* 4H-SiC (space group P63mc), Al on Si's site next to Cl on C's site, 4H polytype, charge +1, spin 1/2, on the hexagonal site of C and the hexagonal site of Si, about Cs symmetry, nucleus: C with 4 Si at 1.86 to 1.90 Å, 4.37 Å from the atom with the most spin, mean of 2 alike: r²SCAN on HSE06 geometries (remark: in a test radical the isotropic part was over 25% off the all-electron value) isotropic ¹³C hyperfine coupling a 23.3 MHz, axial ¹³C hyperfine coupling b (A∥ = a + 2b) 1.09 MHz
* methylated silica glass (SiCOH) with three Si atoms per methyl group (simulation cell Si30C10O55H30), reaction Si-O + CH3OH → Si-OCH3 + H-O of one molecule with one Si-O bond, lowest found in a search over such bonds: r²SCAN on r²SCAN+rVV10 geometries (remark: the same calculation in r2SCAN+rVV10 missed its lab check on reaction energies; the glass is a bond-switching model) reaction energy (from the free gas and the empty glass, negative if favourable) -0.55 eV
* hydroxylated anatase TiO2(001) (4.7 terminal OH nm⁻²), reaction O-H* + SiH2(NEt2)2 → O-SiH2(NEt2)* + HNEt2 (first ligand exchange), 1.28 nm² cell: HSE06-D3(BJ)//r²SCAN+rVV10 (remark: r2SCAN+rVV10 missed its lab check on barriers; a barrierless path may exist; a higher saddle may lie on the way; the saddle covers only a later part of the step; the saddle covers only part of the step) reverse barrier (from the adsorbed products) 0.66 eV
* an O vacancy with added N near the interface of Al2O3 on In0.5Ga0.5As(110), 0.3 Å into the amorphous Al2O3 from interface 1, the upper (110) face of In0.5Ga0.5As against Al2O3: r²SCAN (remark: one site in one model; one charge is only metastable; the glass itself may hold the carrier; includes a wider rearrangement of the stack; the same calculation in HSE06 missed its lab check) transition level above valence band of In0.5Ga0.5As (0/-1) 0.68 eV
* the reaction CHC(CF3)(O)O* → CHC(CF3)O* + O* on Ir(100): harmonic transition-state theory on rev-vdW-DF2 (remark: this method missed its lab check on barriers; the barrier may be too low, as DFT didn't follow the whole path) log10 of the forward rate constant in s⁻¹ (200 °C) 11.7, log10 of the forward rate constant in s⁻¹ (300 °C) 12.0, log10 of the forward rate constant in s⁻¹ (400 °C) 12.2, log10 of the backward rate constant in s⁻¹ (300 °C, per site at unit coverages) 5.8
* reaction TiCpCl3(g) + 3 SiH3Cl(g) → TiSi2(s) + CpH(g) + SiCl2(g) + 2 H2(g) + 4 HCl(g): ωB97M(2) with measured sublimation enthalpies and rev-vdW-DF2's formation energy of the solid (remark: the same calculation in ωB97M-V missed its lab check) reaction enthalpy at 298 K 4.62 eV
* reaction step Ta(CH3O)4(NH)(ad) → Ta(CH3OH)(CH3O)3N(ad) over ε-TaN(10-11) with nitrogen termination: r²SCAN+rVV10//rev-vdW-DF2 (remark: this method puts whole depositions too far uphill) reaction energy (each species adsorbed separately) 0.53 eV
* the reaction C2H5* → CH3* + CH2* on Mo/Si-terminated tetragonal MoSi2(110): RPBE//rev-vdW-DF2 activation barrier from the adsorbed reactant 1.58 eV
* the reaction Al(acac)I2* → Al(acac)I* + I* on Al-terminated NiAl(100), acac: acetylacetonate: optB88-vdW//rev-vdW-DF2 (remark: the same calculation in rev-vdW-DF2 missed its lab check; the barrier may be too low, as DFT didn't follow the whole path) activation barrier from the adsorbed reactant 0.36 eV, energy of the transition state relative to the gas-phase reactant -3.52 eV
* amorphous InZnO_x (In/Zn = 1/3), O atom (bonded to 1 In and 3 Zn at 1.97 to 2.20 Å), defect-free, quenched sample 6: r²SCAN (remark: such values missed their lab check; a learned potential made the glass) quadrupole coupling C_Q of ¹⁷O -2.43 MHz, field-gradient asymmetry η 0.55
* gaseous GaH(OtBu), name: (tert-butoxo)hydridogallium: G0W0@ωB97X-D3(BJ)//ωB97X-D3(BJ) (remark: not checked against measurements) binding energy of occupied level 13 (counted from the highest, with levels of like energy grouped) 15.4 eV, binding energy of occupied level 14 (counted from the highest, with levels of like energy grouped) 16.0 eV, binding energy of occupied level 15 (counted from the highest, with levels of like energy grouped) 18.4 eV, binding energy of occupied level 16 (counted from the highest, with levels of like energy grouped) 18.4 eV, binding energy of occupied level 17 (counted from the highest, with levels of like energy grouped) 22.4 eV, binding energy of occupied level 18 (counted from the highest, with levels of like energy grouped) 24.7 eV
* amorphous InZnO_x (In/Zn = 1/2), O atom (of a hydroxyl; neighbours Zn at 2.02 Å (which has 4 O), In at 2.15 Å (6 O), In at 2.26 Å (6 O); H at 1.003 Å; 1.0 Å from the defect) at interstitial H (charge +1; as a hydroxyl; nearest metals Zn at 2.2 Å, Zn at 2.5 Å, In at 2.6 Å, In at 2.6 Å and In at 2.8 Å), 1 eV broadening, energy scale calibrated to ZnO's measured peak: r²SCAN with half a core hole (remark: such values missed their lab check; a learned potential made the glass) onset of the O K-edge absorption (where the cross-section reaches 0.25 Mb) 533.39 eV, centroid of the O K-edge absorption (over 528 to 548 eV) 540.33 eV, peak energy of the O K-edge absorption (1st of 2 peaks) 534.8 eV, peak energy of the O K-edge absorption (2nd of 2 peaks) 541.2 eV
* α-In2Se3-structured GaInSeTe2 monolayer ordered Te-Ga-Se-In-Te from its bottom face, the polar form is the one with its fourfold metal below, in a form with sixfold metals and the middle anion centred (AbCaB), on its own relaxed lattice: r²SCAN+rVV10 (remark: not checked against measurements; the gap closes away from the polar form, so it's sensitive to the k-mesh) energy relative to the polar form 652.06 meV per 5-atom cell
* grain boundary diffusion of Sn along the Σ5 (310)[001] symmetric tilt grain boundary in fcc Rh: GGA-PBEsol (remark: the same calculation in r2SCAN missed its lab check; may depend on the cell's width) migration barrier of the Sn interstitial or interstitialcy (along [1-30]) 1.05 eV
* c-elemental silicon, Pt substitutional adjacent to a Sb substitutional, net spin 1 μB at charge 0 and 0 μB at charge -1: HISS (remark: the spin is unsure; this method missed its lab check) transition level above valence band (0/-1) 1.12 eV, transition level below conduction band (0/-1) 0.30 eV
* amorphous InGaO_x (In/Ga = 3/1), O atom (bonded to 3 In; to 4 In without the defect; 3.29 Å from the defect) at interstitial H (charge -1; as H on metal; nearest metals Ga at 1.6 Å, In at 2.4 Å, In at 3.1 Å, In at 3.3 Å and Ga at 3.6 Å): r²SCAN (remark: not checked against measurements; a learned potential made the glass; usually not the lowest form at this charge; includes a lasting rearrangement of the glass; without the cell's charged background, about 0.2 eV higher per unit of positive charge; with the core hole its sign may differ) initial-state O 1s binding-energy shift (relative to its element's mean in the defect-free film) -0.68 eV, initial-state O 1s binding-energy shift (relative to the same atom without the defect) -0.26 eV